Computed values

r2SCAN+SOC gives a neutral Ir-on-Rh antisite in BaRhIrSn2 [P4/nmm] (30-atom cell) a mean density of states in a window of roughly ±0.4 eV centred on E$_{F}$ of 0.621 states/eV per atom.
rMS-RPBEl predicts that a neutral Mo vacancy (next to 3 C and 3 N) in TiMo3C2N2 [P-6m2] (32-atom cell, from the pure elements) (remark: doubtful: it includes the strain energy of another functional's geometry) has an E$_{f}$ of 2.57 eV.
HSE06 gives a (100) film of TlHF$_{2}$ (thickness: approx. 9 Å, indexing: ordered cell) a theoretical minimum direct band gap of 4.632 eV.
r²SCAN gives a (11$\bar{2}$0)-oriented surface of AuLiC$_{2}$ [No. 187] (slab thickness = 9.4 Å) a theoretical E$_{g}$ of 1.44 eV.
HSE06 predicts that Al$_{2}$InAs$_{2}$Sb [No. 6] has a theoretical largest energy gap near the Fermi level of 0.835 eV and a theoretical E$_{gap}$ (HOMO-LUMO) of 0.835 eV.
r²SCAN predicts that the (100) surface of FeRhCu2 [I-4m2] (3.7 Å film) has a theoretical E$_{g}$ of 0.00 eV.
r²SCAN gives S-site P (site 3 of 4) in Zn$_{8}$S$_{4}$Se$_{3}$Te [No. 156] (site fraction 1/12) (remark: doubtful) a total spin magnetic moment of the cell of 0.500 μ_B and a largest local magnetic moment (spin contribution) of 0.080 μ_B.
rVV10 gives Mn substituting for Co (6-fold site) in Sc3Co2In4 [P-6] (1 in 6) a mean density of states in a window of roughly ±0.4 eV centred on E$_{F}$ of 0.652 states/eV per atom, a degree of spin polarisation around E$_{F}$ of -18.54 %, a total spin magnetic moment of the cell of 3.438 μ_B and a largest local magnetic moment (spin contribution) of 3.275 μ_B.
PBEsol predicts that Ca2Pd [P-62m] has an E$_{form}$ of -0.49 eV per atom.
r²SCAN gives a neutral native P interstitial in ScK$_{2}$CsP$_{2}$O$_{8}$ [No. 164] (calculated in a cell of 28 atoms) a total spin magnetic moment of the cell of 1 μ_B and a largest local magnetic moment (spin contribution) of 0.181 μ_B.
r²SCAN predicts that Al$_{2}$NbSr$_{3}$O$_{9}$ [No. 164] has a mean density of states in a window of roughly ±0.4 eV centred on E$_{F}$ of 0.344 states/eV per atom.
r2SCAN+D3(BJ)-ATM gives MoVN$_{2}$ [No. 187] a cell volume per atom of 9.3 Å^3/atom.
HSE06 predicts that a neutral missing O atom (5-fold site) in Ta$_{3}$Ba$_{4}$LiO$_{12}$ [No. 229] (calculated in a cell of 40 atoms) (remark: doubtful) has a total spin magnetic moment of the cell of 2 μ_B.
r2SCAN+D3(BJ) gives Ge$_{6}$As$_{4}$SbP [No. 8] an electron effective mass m* of 0.17 m_0.
SCAN gives Sb-site Bi (site 4 of 6) in GaIn$_{5}$Sb$_{6}$ [No. 8] (site fraction 1/18) (remark: doubtful: it includes the strain energy of another functional's geometry) a substitution energy E$_{sub}$ of 0.25 eV.
r2SCAN+SOC predicts that the (001) surface of ScPdGa [Pnma] (3.7 Å film) has a mean density of states in a window of roughly ±0.2 eV centred on E$_{F}$ of 1.137 states/eV per atom.
PET-MAD-S 1.6 (machine-learned potential) gives Ti-site Nb (3-fold site) in epsilon-titanium monoxide (site fraction 1/18) a substitution energy E$_{sub}$ of 1.41 eV.
HISS predicts that a (110) film of RhMnTiHf (around 9 angstroms thick, outermost manganese swapped out for copper) has a workfunction of 4.21 eV.
r²SCAN gives In5AlAs4Sb2 [P3m1] a unit-cell edge length a of 4.362 Å and a c-axis lattice parameter of 21.63 Å.
PBEsol gives Fe5Si [Cmmm] a cell volume per atom of 10.6 Å^3/atom.
PET-OMAD-S (machine-learned potential) predicts that Zn$_{6}$S$_{5}$Te [No. 5] has a bulk modulus of 70 GPa.
r²SCAN gives a neutral missing Si atom in Ni$_{7}$Si [No. 225] (supercell size: 32 atoms, chemical potential limit: Ni-rich) an E$_{f}$ of 1.75 eV.
r2SCAN+D3(BJ) predicts that a (11$\bar{2}$0)-oriented surface of Ti$_{4}$SbN$_{2}$S [No. 187] (slab thickness = 7.9 Å) has a surface energy γ of 2.00 J/m2.
r2SCAN+SOC predicts that Sb-site Bi (5-fold site) in Pd$_{4}$MgSr$_{2}$Sb$_{3}$ [No. 115] (16.7% Bi-doped) has a mean density of states in a window of roughly ±0.4 eV centred on E$_{F}$ of 0.410 states/eV per atom.